optB88-vdW//r2SCAN+rVV10 gives the reaction Ru(chd)(CO)3 → Ru(chd)(CO)2* + CO* (Ru(chd)(CO)3 = tricarbonyl(1,3-cyclohexadiene)ruthenium) at a full inhibitor layer of 3-hexyne (bound by hexyne → C6H9* + ½ H2; 3.2 per nm²) on bare Ru(0001) (1.57 nm² cell) (remark: not checked against measurements) a reaction energy to the adsorbed products, relative to the separated reactants of -0.22 eV. rev-vdW-DF2 predicts that Mo(C6H6)(CO)3(ads) → Mo(C6H6)(CO)2(ads) + CO(ads) on O-covered Mo(110), initial O coverage 11.4 atoms nm⁻² (1.75 nm² of surface per periodic cell) (remark: this method puts whole depositions too far uphill; the layer rearranges into a higher form than its reference, and a lower one may exist; the layer has a lower arrangement that the search missed) has an energy of reaction with all species adsorbed separately of -1.08 eV.